Calculated properties

Within DD-r2SCAN, an Ag-on-Ga substitution (Ag_{Ga}) in cubic gallium monophosphide (spin magnetic moments of 3 and 2 μB in charge states +1 and 0, respectively) (remark: the spin is unsure; such values missed their lab check) is found to have a structural relaxation energy of the q = +1 state from the atomic positions of the q = 0 state of 0.13 eV, a HR factor, q = +1, starting at the q = 0 geometry of 7.3, an effective vibrational quantum ħΩ at charge +1 along the generalized coordinate Q between charge states +1 and 0 of 16 meV, a structural relaxation energy of the q = 0 state from the atomic positions of the q = +1 state of 0.14 eV, a HR factor, q = 0, starting at the q = +1 geometry of 7.5 and an effective vibrational quantum ħΩ at charge 0 along the generalized coordinate Q between charge states +1 and 0 of 17 meV. Pt migration by the vacancy mechanism in TiTaN2 (space group I41/amd) (an ordered alloy, on N's site, paired with a vacancy of N) was studied in DFT-r2SCAN (remark: not checked against measurements; activation energies built on it missed their lab check), where its migration energy along [010] equals 2.71 eV, its upper bound on the 3D migration barrier equals 2.82 eV and its energy of the highest solute–vacancy exchange transition state above the lowest-energy solute–vacancy pair equals 1.97 eV. An In atom (bonded to 6 O; 3.72 Å from the defect) at an O vacancy holding one H (charge +1; as H on metal; the missing O was bonded to 2 In, 1 Ga and 1 Zn; nearest metals Ga at 1.7 Å, In at 2.2 Å, In at 2.3 Å, Zn at 2.7 Å and Ga at 3.2 Å) in amorphous In-Ga-Zn oxide (In:Ga:Zn = 3:1:1) was studied in DFT-r2SCAN (remark: such values missed their lab check, which had only other elements; a learned potential made the glass; includes a lasting rearrangement of the glass), where its indium-115 quadrupolar coupling C_Q equals 242 MHz and its quadrupole asymmetry parameter η equals 0.18. The etch step OH(g) → OH (on the site's own Si and its neighbour Si), with the surface's Si-Si parted (the first reaction of OH• near the Si-Si back bond of (*Si)(*SiH)2Si(OH)) on Si(110):H with one H per top Si (1.25 nm² surface cell) was studied in rev-vdW-DF2//r2SCAN+rVV10 (remark: r2SCAN+rVV10 missed its lab check on barriers; a barrierless path may exist; a lower path may exist; another bond may react more easily; semilocal DFT tends to lower or remove radicals' barriers), where its ETS − EIS equals 0.15 eV, its relative energy of the transition state, with the separated reactants as zero equals -2.04 eV and its backward reaction barrier equals 0.14 eV. Within PBEsol ΔSCF on r2SCAN+rVV10 geometries, a C atom (bonded to O, and to Ga of the surface) of intact adsorbed CO on clean GaAs(110) slab (surface coverage 0.74 nm⁻²) (remark: not checked against measurements; less sure, as electrons probably drifted into a level that the hole pulls down) is found to have a C 1s binding energy minus that of C bonded to O in gaseous CO of -4.38 eV. Within PBEsol on r2SCAN geometries, an interstitial Sn atom in hydrogenated amorphous carbon (a-C:H) containing 36 at.% H (most stable site in each amorphous cell, cell-averaged) (remark: not checked against measurements; the glass is a bond-switching model; charge or spin leaves the guest in some cells; inside a band) is found to have a transition level ε(+/2+) measured from the VBM of -1.14 eV and a transition level ε(0/+) measured from the VBM of -0.12 eV. zinc blende AlN with As on 4.17% of the anion sites (fully relaxed Al48N46As2 supercell) was studied in DFT (LDA) (remark: not checked against measurements), where its lattice parameter a equals 4.392 Å. PH3 on unpassivated amorphous Al2O3 (adsorbed as the whole molecule, 0.90 per square nanometre) was studied in HSE06-D3//r2SCAN+rVV10 (remark: not checked against measurements; one small patch, and a learned potential made the glass), where its electronic adsorption energy ΔE_ads, exothermic negative equals -0.93 eV. the reaction Ru(Me-amd)2(CO)2* → Ru(Me-amd)2(CO)* + CO* on Ru(0001) precovered with 5.0 H per nm² (1.59 nm² cell, Me-amd: N,N'-dimethylacetamidinate) was studied in harmonic transition-state theory on rev-vdW-DF2 (remark: this method missed its lab check on clean surfaces' barriers; the search may have missed a lower arrangement of the layer; may be too fast, as any rise to the separated fragments isn't counted), where its log10(kf/s⁻¹) at 200 °C equals 10.9, its log10(kf/s⁻¹) at 300 °C equals 11.4 and its log10(kf/s⁻¹) at 400 °C equals 11.7. Within HSE06 (relaxed in HSE06), interstitial fluorine in amorphous indium gallium oxide (In:Ga = 1:5) (remark: a learned potential made the glass; not checked against measurements; a lower hop is often missed; one hop doesn't show how mobile it is) is found to have a SD of the lowest hop barrier over sites, F hopping at charge -1 of 0.47 eV. thermal ALD of NiAl on Al/Ni-terminated NiAl(110) from Ni(CH2CHCH2)Cp, then Al(CH3)3, then H2 (doses: 10 Pa for 2 s then 100 Pa for 10 s then 100 Pa for 10 s, with 5 s purges) was studied in a mean-field microkinetic model on optB88-vdW//rev-vdW-DF2 (worse than guessing on published processes) (remark: this model missed its lab check; the model has no sink for the precursor's carbon, so any that stays limits growth; no growth of NiAl, with solid C favoured; that may be false, as this functional puts deposition too far uphill), where its net growth per cycle of aluminum at a deposition temperature of 100 °C equals 0.0080 atoms/nm² and its net growth per cycle of nickel at a deposition temperature of 100 °C equals 0.00 atoms/nm². HCOOH* dissociation into HCO* and OH* on Rh(211) with 9.4 preadsorbed CO per nm² (surface cell area 1.07 nm²) was studied in r2SCAN+rVV10//rev-vdW-DF2 (remark: the same calculation in rev-vdW-DF2 missed its lab check on clean surfaces' barriers; the slab's lower magnetic state isn't used), where its activation barrier relative to the adsorbed reactant equals 1.78 eV, its reverse reaction barrier with respect to separately adsorbed products equals 1.45 eV, its apparent activation energy relative to the gas-phase reactant equals 0.76 eV and its coverage-induced shift of the transition-state energy from its clean-surface value, both relative to the gas phase equals 1.35 eV.